First-principles data

| compound | symmetry | case | functional | remark | result |
|---|---|---|---|---|---|
| α-cristobalite SiO₂(101) surface with 4.9 single silanol groups/nm² | - | reaction O-GeCl3* + H2O → O-GeCl2(OH)* + HCl (co-reactant's ligand exchange; following O-H* + GeCl4 → O-GeCl3* + HCl; the grafted Ge is bonded to one O of the surface), 1.63 nm² cell | rev-vdW-DF2//r²SCAN+rVV10 | r2SCAN+rVV10 missed its lab check on barriers | activation barrier (from the adsorbed state) 0.80 eV; transition-state energy (relative to the separated reactants) 0.12 eV; reverse barrier (from the adsorbed products) 0.49 eV |
| water-mediated scission of the Si–O bond in the silicon model cluster SiH(SiH₃)₂–OH in the aqueous phase | - | 3 further explicit waters, in pure water, associative path | LC-ωPBE-D3(BJ)/SMD//B3LYP-D4 | this method missed its lab check | Gibbs energy barrier at 25 °C (largest rise from the reactants or any minimum reached first) 97.4 kJ/mol; log10 of the Eyring rate per bond in s⁻¹ (25 °C, in pure water) -4.3 |
| a 4-atom Mg cluster on hydroxylated monoclinic HfO2(-111), with 2.3 terminal OH and 2.3 bridging OH per nm² | - | lowest form found, unreacted with the surface | HSE06+D3(BJ)//r²SCAN+rVV10 | the same calculation in r2SCAN+rVV10 missed its lab check | binding energy per atom against isolated adatoms (positive if bound) 0.43 eV; binding energy per atom against free atoms (positive if bound) 1.17 eV; energy to split into adsorbed clusters of 2 and 2 atoms 0.44 eV |
| Ge adatom on Al(110) | - | - | PBEsol | the same calculation in r2SCAN+rVV10 missed its lab check on barriers | hopping diffusion barrier in the easiest direction 0.691 eV; hopping diffusion barrier in the second easiest direction 0.899 eV; barrier for exchange with a surface atom 0.829 eV |
| polar Pca2₁ ZrO₂ with cation-site fractions of 12.5% Sc and 6.25% W | - | stress-free, one quasi-random Zr26Sc4W2O64 cell, single domain, axis 1 the long one and 3 along the polarization as counted from fluorite | r²SCAN | not checked against measurements | piezoelectric constant e33 -1.86 C/m²; piezoelectric constant e31 -2.81 C/m²; piezoelectric constant e32 -2.19 C/m²; piezoelectric constant e15 -0.50 C/m²; piezoelectric constant e24 0.58 C/m² |
| AlAs (aluminum arsenide) | F4̄3m | recoil event initiated on the arsenic sublattice, bonded to 4 Al, 144-atom cell at 0 K, kicked about 3° off [-1-1-1], 3° from pointing at a bonded neighbour, on a line that passes 0.1 Å from the Al atom 2.5 Å ahead | r²SCAN molecular dynamics | - | farthest excursion of the struck atom (after a recoil of 6.91 eV) 0.98 Å; farthest excursion of the struck atom (after a recoil of 8.29 eV) 1.07 Å; farthest excursion of the struck atom (after a recoil of 9.95 eV) 1.17 Å; farthest excursion of the struck atom (after a recoil of 10.9 eV) 1.23 Å; farthest excursion of the struck atom (after a recoil of 11.9 eV) 1.28 Å |
| TiSi2 | Cmcm | Li migration by the vacancy mechanism, on Si's site, paired with a vacancy of Si, axes a < c < b | r²SCAN | - | Bader charge of Li (in the lowest state) 0.82 e; magnetic moment of Li (in the lowest state) 0 μB; relaxation volume (in the lowest state) -2.8 Å³; shortest Li-Si distance (in the lowest state) 2.49 Å; shortest Li-Ti distance (in the lowest state) 2.73 Å |
| reaction of [Hf(H₃SiO₄)(OH)₅]²⁻ with H₄SiO₄ in water to give [Hf(H₃SiO₄)₂(OH)₄]²⁻ and H₂O | - | ligand, in any protonation state: silicate | ωB97M-V/SMD//B3LYP-D4 with no outer waters | not checked against measurements, and ωB97M-V/SMD's mean absolute error on binding constants is 9.3 log units | log10 of the equilibrium constant at 25 °C 7.0; standard Gibbs energy of reaction at 25 °C -39.9 kJ/mol |
| a shorted capacitor of polar (Pca21) Hf0.5Zr0.5O2 (001) between B-ended ZrB2(0001) electrodes | - | 8 cation planes thick, ordered alloy, AlB2-type ZrB2 strained to fit the film, abrupt single-domain model, polarization counted from cubic fluorite | PBEsol on r²SCAN+rVV10 geometries | not checked against measurements | out-of-plane electric field in the film (negative if it opposes the polarization) 4.3 MV/cm |
| bare GaN(10-10) | - | ordered monolayer of the phosphonic acid C11H23O3P (R-PO(OH)2 → RPO3H* + H*, R = undec-10-enyl, H* on a surface anion), 4.06 molecules per nm², 2 per cell | optB88-vdW on rev-vdW-DF2 geometries | not checked against measurements; protons moved, so the layer isn't quite the equation's product | reaction energy per molecule (from the uncoated surface and the gas, negative if favourable) -5.60 eV |
| anatase TiO₂(001) hydroxylated to 4.7 terminal OH groups/nm² | - | C atom (bonded to N and 2 C; C-N 1.35 Å, C-C 1.40 to 1.41 Å) of intact adsorbed benzotriazole, coverage 0.78 per nm² | PBEsol ΔSCF on r²SCAN+rVV10 geometries | its lab check passed, but had no case like this; the real surface's full reconstruction is left out | core-level C 1s binding energy (from the vacuum level of the adsorbate-free surface, calibrated to one measured line) 291.73 eV |
| 4H-silicon carbide | P6₃mc | O interstitial paired with a Si-on-C antisite defect, 4H polytype, charge +1, spin 1/2, on the quasi-cubic site of C, about C1 symmetry, nucleus: Si with 1 O at 1.63 Å and 3 Si at 2.12 to 2.28 Å, part of the defect and with the most spin | DD-PBE0 on HSE06 geometries | this charge is never the stable one; the isotropic part lacks core polarization | isotropic ²⁹Si hyperfine coupling a -52.0 MHz; axial ²⁹Si hyperfine coupling b (A∥ = a + 2b) -53.0 MHz |
| monoclinic zirconium dioxide | P2₁/c | substitutional Ti impurity at the Zr site paired with a substitutional Si impurity at the Zr site, charge +1, spin 1/2, about C1 symmetry, nucleus: Zr with 7 O at 2.04 to 2.27 Å, 2.24 Å from the atom with the most spin | r²SCAN on HSE06 geometries | a lower, rearranged state exists; the isotropic part is numerically unsure by about 3 MHz; the isotropic part lacks core polarization; in a test radical the isotropic part was over 25% off the all-electron value | isotropic ⁹¹Zr hyperfine coupling a 5.65 MHz |
| reaction SiOC(CH3)(CHC(CH3)(O))* → acac* + Si* on Sc/Si-terminated ScSi(010) (axes c < a < b) | - | acac: acetylacetonate | r²SCAN+rVV10//rev-vdW-DF2 | the same calculation in rev-vdW-DF2 missed its lab check | activation barrier from the adsorbed reactant 0.22 eV |
| pristine Ge(100) in the p(2×2) asymmetric-dimer structure | - | one impact of a neutral 15 eV Ar atom, incident along the normal, on a line that passes 1.00 Å from Ge 1.6 Å below the top and 1.57 Å from Ge 3.0 Å below the top, slab at 0 K, depths below the host's highest atom, negative above it | r²SCAN molecular dynamics | one trajectory, not a mean | kinetic energy of the slab (at 1.3 fs) 0.00 eV; kinetic energy of the slab (at 8.9 fs) 0.00 eV; kinetic energy of the slab (at 16.6 fs) 0.00 eV; kinetic energy of the slab (at 24.4 fs) 0.02 eV; kinetic energy of the slab (at 33 fs) 0.32 eV; kinetic energy of the slab (at 39.2 fs) 1.33 eV |
| a single Co adatom on Co(0001) with a quarter monolayer of N | - | - | RPBE | not checked against measurements; the added element's arrangement is assumed | hopping diffusion barrier in the easiest direction 0.664 eV |